{"formula": "OH-terminated AlN(0001) with H₂O replacing OH on one in four of the top Al atoms", "case": "Si atom (bonded to 2 H and 2 Cl, and to O of the surface) of intact adsorbed SiH2Cl2, coverage 1.00 per nm²", "xc": "r²SCAN on r²SCAN+rVV10 geometries", "remark": "the slab has an unscreened polarization field; the surface is metastable, as it has a lower form; at best metastable, as a reacted form is lower; a bond of the surface opens", "Si Bader charge (ground state) [e]": 2.85, "Q_Bader of Si (final state, incl. core-hole charge) [e]": 2.26, "Bader electron gain ΔN of the adsorbate in response to core ionization (overestimates the transferred charge)": 0.27}
{"formula": "amorphous SiO₂ with an OH coverage of 4.1 nm⁻²", "case": "etch step (*O)3Si(OH) + HF(g) + H2O(g) → (*O)2SiF(OH) + *OH + H2O(g) (HF breaking the Si-O back bond, with H2O as the proton's relay), at a site where one Si atom starts bonded to O at 1.60, O at 1.63, O at 1.64, O at 1.64 Å, 1.45 nm² cell", "xc": "r²SCAN+rVV10", "remark": "one patch of a glass that a learned potential made; one site of one small amorphous model; the surface is metastable, as it has a lower form", "d(Si–F) of the new bond in the product [Å]": 1.58, "d(O–H) of the new bond in the product [Å]": 0.96}